With r2SCAN, we obtain for a Ga atom (neighbours O at 1.88, 1.92, 1.98, 2.03 and 2.04 Å; nearest metal Zn at 3.06 Å; 5.62 Å from the defect) at an O vacancy with one H 2.5 Å away (charge 0; as H on metal; the missing O was bonded to 2 In and 2 Zn; the metals nearest to the vacant site are In at 2.3 Å, Zn at 2.4 Å, Zn at 2.4 Å, In at 2.8 Å and Zn at 2.9 Å) in amorphous InGaZnO4 (remark: not checked against measurements; a learned potential made the glass; it may ionize in a larger cell; this method's Ga and In couplings were 30 to 70% too small in two measured radicals; the isotropic part lacks core polarization; this form is never the stable one in HSE06) an isotropic ⁶⁹Ga hyperfine interaction A_iso of 171 MHz, a principal value of A(⁶⁹Ga) with the smallest magnitude of 168 MHz, an intermediate-magnitude principal value of the ⁶⁹Ga hyperfine tensor of 168 MHz and a largest-magnitude ⁶⁹Ga A-tensor principal component of 176 MHz.
With PBEsol on HSE06 geometries, we obtain for Sc on Al's site next to a vacancy of N in wurtzite AlN in P63mc (charge -2, spin 1/2, about C1 symmetry, nucleus: Sc with 3 N at 2.13 to 2.18 Å, part of the defect and with the most spin) (remark: not checked against measurements; the sign means little, as η is near 1) a CQ(⁴⁵Sc) of -9.16 MHz.